First-principles data

## N1 Te1 Zr2 (space group P4/mmm, tetragonal)
MS2 results
remark: doubtful: it includes the strain energy of another functional's geometry
ΔEf: -0.16 eV/atom

## Zr2CSi (space group R-3m)
revPBE results
ΔEf: -0.74 eV/atom

## As1 Mo1 (space group P6_3/mmc, hexagonal)
DFT (LDA) results
ΔEf: -0.27 eV/atom

## Cl2 P2 V1 W1 (space group P-6m2, hexagonal)
PET-OMat-S (machine-learned potential) results
remark: doubtful: it includes the strain energy of another functional's geometry
ΔEf: -0.04 eV/atom